{"compound": "Na2CaSi", "space_group": "F-43m", "method": "r2SCAN", "cell volume per atom [Å3/atom]": 24.3}
{"compound": "trigonal Mg₂ZnO₃", "space_group": "P3̄m1", "system": "ion: H, by: interstitial, directions: 1", "method": "a search for hops corrected in HSE06 (with a learned potential, which alone relaxed some or all structures)", "hydrogen interstitial migration energy along the most favorable pathway (HSE06) [eV]": 0.64}